Calculated properties

Task: estimate the HSE06+D3(BJ) result for NbPt3S6Se2 (P3m1, trigonal).
Answer: calculated energy band gap 0.00 eV

Task: estimate the r2SCAN meta-GGA result for BeCd4Se5 (I-4, tetragonal).
Answer: minimum optical phonon frequency ω_min at the Γ point (imaginary modes negative) 52.42 cm⁻¹, orientation-averaged phonon thermal conductivity at 300 K 4.382 W/(m K), lattice contribution to the thermal conductivity normal to the c axis at 300 K 4.522 W/(m K), κL along the c axis at 300 K 4.103 W/(m K) and mean phonon thermal conductivity κph at 300 K, excluding phonon-isotope scattering 4.455 W/(m K)

Task: estimate the DFT (PBEsol) result for YNi3Cu2 (P6/mmm, hexagonal) (+1.5% equibiaxial strain in (0001), other strain components zero).
Answer: minimum optical phonon frequency ω_min at the Γ point (imaginary modes negative) 60.82 cm⁻¹

Task: estimate the optB86b-vdW result for Fe5Ir (C2/m).
Answer: N(E) within ~0.2 eV of EF 0.815 states/eV per atom, spin polarisation of the electronic states near the Fermi level 11.41 % and maximum atom-resolved spin moment 2.562 μB